PET-MAD-S 1.6 (machine-learned potential) predicts that MoPt (Pmma) (+1% uniaxial strain along [100]) has an average volume per atom of 15.2 Å3/atom. MACE-MPA-0 (machine-learned potential) gives rhombohedral ordered Ta0.2Nb0.8N (R-3m, #166) an average volume per atom of 11.0 Å3/atom. PBEsol predicts that monoclinic La4 O10 Pb1 Sn1 (P2/m, #10) has an average volume per atom of 13.6 Å3/atom. PET-MAD-S 1.6 (machine-learned potential) gives cubic Al1 Rh7 (Fm-3m, #225) (under biaxial strain of -1.5% in the (001) plane) an average volume per atom of 13.4 Å3/atom.